First-principles data

near-interfacial V_O defect containing 2 added H atoms, a-HfO2 on a-SiO2 (1.5 Å into the amorphous SiO2 from interface 1) was studied in r²SCAN (remark: one site in one model; the passivant doesn't stay bonded at the defect; includes a wider rearrangement of the stack; an unsure charge correction; its depth differs with its charge; not checked against measurements), where its E_bind(2 H) referenced to free atoms, positive for binding, at EF = EV of a-HfO2 equals 8.59 eV.

Within CCSD(T)//ωB97X-D3(BJ), gaseous ScCl3(SMe2) (name: trichloro(dimethyl sulfide)scandium) (remark: not checked against measurements) is found to have an IE_v of 10.82 eV, an adiabatic ionization potential of 9.71 eV, an EA (vertical) of 0.02 eV, an AEA of 0.65 eV and an anion VDE of 1.25 eV.

O on N's site next to a vacancy of N in wurtzite GaN (space group P63mc) (charge +1, spin 1/2, about Cs symmetry, nucleus: Ga with 3 N at 1.94 to 1.97 Å, 3.12 Å from the atom with the most spin, mean of 2 alike) was studied in HSE (remark: the isotropic part lacks core polarization), where its principal value of A(⁶⁹Ga) closest to zero equals 594 MHz, its middle principal value of A(⁶⁹Ga) by magnitude equals 596 MHz and its largest-magnitude principal value of the ⁶⁹Ga hyperfine tensor equals 690 MHz.

One H2 molecule in non-crystalline ZrSiO4 (at one cell's lowest site, centred 2.55 Å from the nearest atom of the undisturbed glass, closest contact H to O 2.43 Å) was studied in r2SCAN+rVV10 (remark: not checked against measurements; a learned potential made the glass), where its energy of solution from the gas phase (negative if energetically favourable) equals -0.09 eV and its ΔZPE of dissolution equals 0.10 eV.

Within CCSD(T)//ωB97X-D3(BJ), the protonolysis reaction Hf(CH3O)Cl3(g) + CH3OH(g) → Hf(CH3O)2Cl2(g) + HCl(g) (remark: the same calculation in ωB97M-V missed its lab check on activation energies; the saddle lies below the separated products; its basis overbinds saddles with such heavy atoms, so the barrier is probably too low) is found to have an activation enthalpy ΔH‡ at 298 K for the singlet pathway from isolated reactants of 1.9 kJ/mol.

An O atom (neighbours Ga at 1.86 Å (which has 3 O), Zn at 1.99 Å (4 O), In at 2.09 Å (5 O); 2.78 Å from the defect) at an O vacancy (charge 0; the missing O was bonded to 2 Ga and 1 Zn; nearest metals Ga at 1.3 Å, Ga at 1.5 Å, Zn at 3.1 Å, Ga at 3.9 Å and In at 3.9 Å) in low-density a-InGaZnO4 (ρ = 5.24 g/cm³) was studied in r2SCAN with a full core hole (remark: such values missed their lab check; a learned potential made the glass), where its O K-edge XANES onset shift (same atom, with defect minus without) equals -0.43 eV and its E_centroid(with defect) − E_centroid(without defect) for the same atom's O K-edge absorption equals -0.08 eV.

Within HSE06-D3(BJ)//r2SCAN+rVV10 with a ωB97M-V cluster correction, the etch step H(g) → H (on the site's neighbour Si), with the surface's Si-Si parted (the first reaction of H• near the Si-Si back bond of (*Si)2(*SiH)SiH; biaxially strained by +2%) on (2×1) Si(100) with one hydrogen atom chemisorbed on each atom of the surface dimers (1.23 nm² cell) (remark: not checked against measurements) is found to have a ΔE_rxn from isolated reactants to product of -1.02 eV.

the gas-phase abstraction by a Br atom from Ru(C4H6)(PhEt) giving Ru(cyclo[C(CH2CH2)CHCHCHCHCH])(CH2CHCHCH2) and HBr (PhEt: ethylbenzene) was studied in ωB97X-D3(BJ), where its Hirshfeld partial charge on the Ru atom of the first product equals 0.32 e, its r(Br–H) for the bond formed in the second product equals 1.42 Å, its Mayer's bond order for the new bromine-hydrogen bond in the second-listed product equals 0.99 and its Hirshfeld charge of the bromine atom in the second product equals -0.10 e.

Within one-shot HSE06 on r2SCAN+rVV10 orbitals and geometries, a slab model of the antipolar orthorhombic Pbca Hf0.5Zr0.5O2 (001) surface (free-standing, 6 cation layers) (indexed on a 10.0 × 5.2 × 5.1 Å cell, Hf and Zr in alternate planes, bare, doped with 1 Ti for Hf per 53 Å² cell, dopants in the middle layers) (remark: not checked against measurements; the k-mesh can miss a band edge) is found to have an E_vac − E_VBM averaged over both surfaces of 7.83 eV, an electron affinity referenced to the mean vacuum level of the two surfaces of 2.96 eV and a calculated bandgap (counting any surface states) of 4.9 eV.

Within optB86b-vdW on r2SCAN geometries, chromium at an interstitial site in Nb2N (space group P-31m, No. 162) (remark: not checked against measurements; it pushes an atom of N off its site) is found to have a heat of solution of Cr from bulk chromium of 5.14 eV.

Within rev-vdW-DF2, the band of the antisymmetric Si-N stretch of NH bonded to two Si (one mode per cell) at the reacting site after the step N-H* + SiMe3(NMe2) → N-SiMe3* + HNMe2 on β-Si3N4(10-10) (NH2: 4.5 nm⁻², NH: 4.5 nm⁻²) (1.3 nm² cell) (remark: such values missed their lab check in r2SCAN+rVV10; the product may have lower forms) is found to have a band position (harmonic approximation) of 916 cm-1.

Within ωB97X-D3(BJ), the transition state of the gas-phase protolysis TiCpCl3 + HCOOH → Ti(HCOO)Cl3 + CpH (singlet path) is found to have a distance between the Ti and C atoms of the bond being broken of 2.37 Å, a Ti-C Mayer bond order (breaking bond) of 0.92, a distance between the H and O atoms of the bond being broken of 1.26 Å, a H-O Mayer bond order (breaking bond) of 0.43, a d(Ti–O) of the forming bond of 1.97 Å and a Mayer's bond order for the nascent titanium-oxygen bond of 0.58.

Within r²SCAN, Fe migration by the vacancy mechanism in MoSi2 (space group I4/mmm) (on Mo's site, paired with a vacancy of Mo) (remark: this method missed its lab check; may not be converged with the cell's size; an upper bound) is found to have a Q at fixed vacancy concentration of 6.22 eV.

gaseous V(NtBu)Cl3 (name: (tert-butylimido)trichlorovanadium) was studied in ωB97M-V//ωB97X-D3(BJ) (remark: not checked against measurements), where its EA (vertical) equals 2.43 eV.

Within r2SCAN+rVV10//rev-vdW-DF2, the surface reaction CHCHCHCHCHC_ads → CHCCHCHCHC_ads + H_ads on single-crystal Pt(111) (remark: the same calculation in rev-vdW-DF2 missed its lab check) is found to have an activation barrier relative to the adsorbed reactant of 1.10 eV.

the reaction MoHCp(CO)3* → MoH(cyclo[CCHCHCHCH])(CO)3* + H* on Mo(110) precovered with 11.4 H per nm² (1.75 nm² cell) was studied in RPBE//rev-vdW-DF2 (remark: the barrier may be far too high, as the path may not begin at the reactant's lowest pose; it binds differently on the clean surface), where its ΔEa,app (covered − clean), with gas-phase reference states equals 0.94 eV.

Within r2SCAN+rVV10//rev-vdW-DF2, decomposition of SiH3CH3* to SiH2CH3* + H* on Ni/Si-terminated NiSi(111) preloaded with 1.9 (Cp)/nm² (1.54 nm² cell) (remark: the same calculation in rev-vdW-DF2 missed its lab check on clean surfaces' barriers; an adsorbed state may be short-lived) is found to have an activation barrier relative to the adsorbed reactant of 0.10 eV.

Within LAK on r2SCAN geometries, an O atom (bonded to 2 In and 2 Zn; 3.35 Å from the defect) at interstitial H (charge +1; as a hydroxyl; nearest metals Zn at 2.4 Å, Zn at 2.6 Å, Ga at 2.6 Å, In at 2.8 Å and Ga at 2.8 Å) in a-InGaZnO (In:Ga:Zn = 1:1:2) (remark: such values missed their lab check; a learned potential made the glass) is found to have a C_Q(¹⁷O) of 1.81 MHz.

the first saddle point along the Ge–Si bond-breaking path for Ge(SiH3)(OH)F-SiH3 (SiGe cluster model) + H2O in the aqueous phase (3 further explicit waters, in pure water, associative path; at this point: Ge-O forms and 2 H transfers) was studied in ωB97M-V/SMD//B3LYP-D4, where its Wiberg bond index of the Ge–Si bond to the leaving group equals 0.94, its IAO atomic charge at the Ge centre equals 0.89 e, its leaving-silicon IAO charge equals 0.41 e and its WBI of the forming Ge–O bond equals 0.50.

A substitutional phosphorus impurity at the silicon site in sinoite (Si2N2O) (net spin 0 μB at charge +1 and 1 μB at charge 0) was studied in HISS (remark: one charge is never the lowest (negative U); such values missed their lab check), where its Franck–Condon relaxation energy in charge state +1 after a vertical transition from charge state 0 equals 2.98 eV, its Huang–Rhys factor in charge state +1, starting from the geometry of charge state 0 equals 53, its effective phonon energy at charge +1, +1/0 configuration coordinate equals 53 meV, its effective phonon energy at charge 0, +1/0 configuration coordinate equals 52 meV and its emission FWHM at 0 K for hole capture in charge state 0 equals 0.90 eV.

Within r2SCAN ΔSCF on r2SCAN+rVV10 geometries, an O atom (in ClMoO2; bonded to Mo) of reacted MoO2Cl2 (split into ClMoO2 (on O and Zn) and Cl (on Zn)) on pristine wurtzite ZnO(10-10) (coverage 0.75 per nm²) (remark: its lab check passed, but had no case like this; other products may be lower) is found to have a BE(O 1s) relative to E_vac of the surface prior to adsorption (single-line experimental calibration) of 535.84 eV, an O 1s core-level shift with respect to the substrate line of 0.37 eV, an initial-state term of ΔEB(O 1s) relative to the substrate line of 0.48 eV and a relaxation contribution to the O 1s chemical shift with respect to the substrate peak of -0.11 eV.

a rearranged form of bare monoclinic ZrO2(001), after adsorbing 8.4 HF per nm² (1.07 nm² cell) was studied in r2SCAN+rVV10 (remark: a rebuilt layer, which a real surface needn't reach), where its broken back-bond count per simulation cell equals 2.

AlH(hfac) adsorbed on Al/Cu-terminated θ-CuAl2(101) (hfac: hexafluoroacetylacetonate) was studied in RPBE//rev-vdW-DF2 (remark: the same calculation in rev-vdW-DF2 missed its lab check), where its formation energy E_f with respect to solid aluminum and gaseous H2O, CH4, HF and H2 equals 9.97 eV.

A substitutional yttrium impurity at the aluminum site complexed with a substitutional magnesium impurity at the aluminum site in α-Al2O3 (space group R-3c, No. 167) (charge +1, spin 1, about C1 symmetry, nucleus: Al with 6 O at 1.80 to 2.13 Å, 2.13 Å from the atom with the most spin) was studied in HSE (remark: the isotropic part lacks core polarization), where its ²⁷Al principal hyperfine constant Aii (smallest in magnitude) equals -12.0 MHz, its principal ²⁷Al hyperfine coupling of second-largest magnitude equals -12.2 MHz and its largest-magnitude principal value of the ²⁷Al hyperfine tensor equals -12.8 MHz.

Within r²SCAN, a periodically ordered alloy containing 1 Sn_Ge per 8 Ge lattice sites in Ge (space group Fd-3m, No. 227) (neutral Ge7Sn cell of symmetry P-43m, in shear on (111) along [11-2], other stresses relaxed) is found to have a shear stress (true) at 21% applied shear strain of 5.15 GPa, a shear stress (true) at 24.5% applied shear strain of 5.16 GPa, a shear stress (true) at 28% applied shear strain of 5.25 GPa, a shear stress (true) at 31.5% applied shear strain of 5.22 GPa and a shear stress (true) at 35% applied shear strain of 5.06 GPa.

the elementary step Si3H8* ⟶ SiH3SiH2* + SiH3* on CoSi2(111) (Si termination) precovered with 1.8 PF3/nm² (1.12 nm² cell) was studied in optB88-vdW//rev-vdW-DF2 (remark: the same calculation in rev-vdW-DF2 missed its lab check on clean surfaces' barriers; an adsorbed state may be short-lived), where its reverse Ea relative to isolated adsorbed products equals 1.92 eV.

Within r²SCAN, an O atom (bonded to 1 In, 1 Ga and 1 Zn; to 1 In, 2 Ga and 1 Zn without the defect; 2.88 Å from the defect) at interstitial H (charge -1; as a hydroxyl; nearest metals Ga at 2.4 Å, Ga at 2.8 Å, Zn at 2.8 Å, In at 2.9 Å and In at 3.1 Å) in amorphous In-Ga-Zn oxide (In:Ga:Zn = 2:3:1) (remark: not checked against measurements; a learned potential made the glass; it may ionize in a larger cell; metals trap two of the electrons, and in HSE06 such forms are almost never as stable as charge +1; includes a lasting rearrangement of the glass; without the cell's charged background, about 0.2 eV higher per unit of positive charge; with the core hole its sign may differ) is found to have an initial-state oxygen 1s core-electron binding energy minus its mean value in the film without defects of -0.30 eV and an O 1s binding energy shift in the initial-state approximation, relative to the same atom without the defect of -0.97 eV.

A substitutional gallium impurity at the silicon site in 3C-SiC (space group F-43m, No. 216) (3C polytype, charge 0, spin 1/2, about C3v symmetry) was studied in HSE, where its total carbon spin population equals 0.93 electrons, its total gallium spin population equals 0.04 electrons and its total silicon spin population equals 0.04 electrons.

Within r2SCAN ΔSCF on r2SCAN+rVV10 geometries, an O atom (bonded to H and O, and to Si of the surface) of intact adsorbed H2O2 on uncovered (100) face of Si0.5Ge0.5, reconstructed into asymmetric dimers with primitive (2×2) periodicity (coverage 0.82 per nm²) (remark: not checked against measurements; one random arrangement of the alloy; at best metastable, as a reacted form is lower) is found to have an initial-state O 1s binding-energy shift referenced to O with H and O neighbors in gas-phase H2O2 of 2.89 eV.

Within transition-state theory on RPBE with r2SCAN+rVV10's prefactor, a single P adatom on Au(100) (remark: the same calculation in r2SCAN+rVV10 missed its lab check on barriers) is found to have a hopping rate per path in the easiest direction at 25 °C of 0.0052 s⁻¹, a hopping rate per path in the easiest direction at 100 °C of 5.0 s⁻¹, a hopping rate per path in the easiest direction at 250 °C of 13000 s⁻¹ and a hopping rate per path in the easiest direction at 400 °C of 970000 s⁻¹.

the reactant-complex minimum on the gas-phase potential energy surface for the protolysis HfCl4 + (CH3)2NNH2 → Hf(CH3N(CH3)NH)Cl3 + HCl (singlet) was studied in PW6B95-D3(BJ)//ωB97X-D3(BJ) (remark: not checked against measurements), where its enthalpy at 298 K with respect to the infinitely separated reactants equals -105.6 kJ/mol.

Bi ad-cluster of 6 atoms on Ag(111) (lowest form found, unreacted with the surface) was studied in GGA-PBEsol (remark: the same calculation in r2SCAN+rVV10 missed its lab check; a larger cell may hold a lower, longer shape), where its Eb/n relative to isolated adatoms (positive = attractive) equals 0.45 eV, its dissociation energy for loss of one atom as an isolated adatom equals 0.53 eV, its energy released per atom on forming the adsorbed cluster from free gas-phase atoms (positive if exothermic) equals 3.25 eV, its energy required to break up into separate 4- and 2-atom clusters on the surface equals 0.46 eV and its energy required to break up into separate 3- and 3-atom clusters on the surface equals 0.05 eV.